First-principles data

When the point defect Y_La[0] (site 5 of 5) in La12Y3Sc (space group P4/mmm) (32-atom supercell, elemental reference states) is calculated with r²SCAN+SOC (remark: doubtful: it includes the strain energy of another functional's geometry), the energy of formation is 0.09 eV.
We ran PET-OMAD-S (machine-learned potential) on the point defect V_Pt[0] in Ba2IrPtGe (space group P4/nmm) (30-atom supercell, elemental reference states) and found that its energy of formation is 0.85 eV.